Simulation summary

At the DFT (LDA) level, a sheet of SnSTe [P3m1] (5 layers) (remark: doubtful) shows an E_vac − EF of 5.72 eV.

According to PW91, a neutral In vacancy in CdScInO4 [R3m] (28-atom cell, from the pure elements) (remark: doubtful: it includes the strain energy of another functional's geometry) has a ΔEf of 8.28 eV.

According to DFT-PBE, PdNi [P-6m2, #187] (remark: without LO-TO splitting) has a top zone-centre optical mode of 241 cm⁻¹.

At the PBE+D3(BJ) level, MnC2O6 [P21/c] shows a highest spin magnetic moment among all atomic sites of 2.894 μB.